DFT results

crystal & symmetry & theory & 5d-projected electron count per Au site in the occupied bands & Au 5d-band center vs. VBM (occupied states) [eV] & 5s-projected electron count per In site in the occupied bands & In 5s-band center vs. VBM (occupied states) [eV] & 5p-projected electron count per In site in the occupied bands & 3p-projected electron count per S site in the occupied bands \\
\hline
AuInS$_2$ & Pnma & r2SCAN+rVV10 & 9.6 & -2.80 & 1.0 & -6.20 & 1.5 & 4.6 \\